DFT results

tetragonal Au$_2$AgCuIn$_2$ (space group P$\bar{4}$m2) by r²SCAN+rVV10 → formation enthalpy 0.0 eV/atom
monoclinic HgTl$_2$PbCl$_4$ (space group C2/m) by PET-OMAD-S (machine-learned potential) → formation enthalpy -0.9 eV/atom